First-principles data

Formula  Symmetry  System  Method  Remark  Result
brannerite-type CdV2O6  C2/m  holes  HSE06+SOC  -  Seebeck coefficient at 900 K and a carrier concentration of 1e+18 cm⁻³ 766 μV/K; Seebeck coefficient at 900 K and a carrier concentration of 1e+19 cm⁻³ 567 μV/K; Seebeck coefficient at 900 K and a carrier concentration of 1e+20 cm⁻³ 370 μV/K; Seebeck coefficient at 900 K and a carrier concentration of 1e+21 cm⁻³ 184 μV/K
Zr2La2O7  No. 36  mobile electrons  HSE06+SOC  -  Seebeck coefficient at 600 K and a carrier concentration of 1e+18 cm⁻³ -625 μV/K; Seebeck coefficient at 600 K and a carrier concentration of 1e+19 cm⁻³ -426 μV/K; Seebeck coefficient at 600 K and a carrier concentration of 1e+20 cm⁻³ -231 μV/K; Seebeck coefficient at 600 K and a carrier concentration of 1e+21 cm⁻³ -52 μV/K
Co2Pt3Cu  P4/mmm  -  PBEsol  -  EPC constant λ for minority-spin electrons 0.41; spin-resolved λtr for the minority channel 0.50
U3BaK4O12  No. 229  -  r²SCAN  has imaginary modes  high-frequency relative permittivity 4.07; real part of the refractive index 2.02; optical birefringence 0.000; below-gap reflectance 0.114; electronic dipole polarizability 41.5 Å³ per formula unit; maximum polar-mode LO frequency ωLO 787 cm^-1
BiIn2TaO8  Cmmm  at 300 K  r²SCAN  -  50% thermal conductivity accumulation frequency 71 cm^-1; 90% thermal conductivity accumulation frequency 194 cm^-1
PdRb2Se2  No. 71  -  r²SCAN+rVV10  without LO-TO splitting  highest optical phonon frequency at Γ 233 cm^-1
SnHgCu2S4  No. 31  -  r²SCAN  -  rms atomic displacement of copper per Cartesian direction at 298 K 0.133 Å; rms atomic displacement of mercury per Cartesian direction at 298 K 0.145 Å; rms atomic displacement of tin per Cartesian direction at 298 K 0.100 Å; rms atomic displacement of sulfur per Cartesian direction at 298 K 0.107 Å
PrK2Cl5  No. 62  -  r²SCAN+rVV10  -  Cl a-axis RMS displacement at 298 K 0.148 Å; Cl rms displacement from equilibrium along b, ⟨u_b²⟩^(1/2), at 298 K 0.134 Å; square root of the c-axis mean-square displacement (MSD) of Cl at 298 K 0.134 Å